LaZrNi8B2 in P6/mmm, neutral missing boron atom (VB), vs. pure elements, 36 atoms/cell | SevenNet-0 (machine-learned potential) | formation energy: 1.52 eV
Ti3Ag in P4/nmm, (100) surface, 5.7 Å film | r2SCAN (remark: doubtful: the cells may differ in a second way, such as a distortion that only some of them made, so their differences needn't come from the stated change) | work function: 3.64 eV
RuIrCuAl in P4mm, (110) surface, 4.0 Å film | vdW-DF3-opt1 (remark: doubtful: it includes the strain energy of another functional's geometry) | surface energy: 2.30 J/m²
MoIr5 in C2/m, (010) surface, 3.8 Å film | r2SCAN | work function: 5.37 eV
Nb3Ru in Cmcm, (001) surface, 6.8 Å film | r2SCAN | surface energy: 2.57 J/m²
(010)-oriented Pb2CdSeTe2 surface in Imm2, 6.2-Å-thick slab | HSE06 (remark: doubtful: it includes the strain energy of another functional's geometry) | surface energy: 0.08 J/m²
stannite Cu2HgSiTe4 in I-42m, Mn substituting for Si, 1 in 4 | HSE06 (remark: doubtful: the moment doesn't fit the electron count, so bands are partly filled on this k-mesh) | calculated widest gap near the Fermi level: 0.357 eV | calculated gap between filled and empty levels: 0.000 eV | net spin moment of the cell: 3.75 μB | largest spin moment on one atom: 4.400 μB
(101)-oriented Sr2PdGa10 surface in I4/mmm, 8.6-Å-thick slab | SG4 (remark: doubtful: it includes the strain energy of another functional's geometry) | surface energy: 0.98 J/m²